Computed values

the reactant complex of the gas-phase oxidative addition MoCp(CO)(NO) + HBr → MoHCpBr(CO)(NO), singlet by ωB97X-D3(BJ) => sum of Hirshfeld charges on the atoms of the first reactant -0.19 e